DFT results

compound	space group	case	functional	result
PtAg3	Pm-3m, #221	under uniaxial strain of +3% in the [111] direction	DFT (r2SCAN)	average DOS within approximately ±0.2 eV of the Fermi level 0.272 states/eV per atom; energy relative to the unstrained structure 6.851 meV per atom; uniaxial normal stress (compression negative) 4.321 GPa
Co3Al	Fm-3m, #225	-	AM05	average DOS within approximately ±0.2 eV of the Fermi level 1.339 states/eV per atom; average vF 1.896 10⁵ m/s; spin polarization around the Fermi energy -65.59 %; largest atomic spin magnetic moment 1.613 μB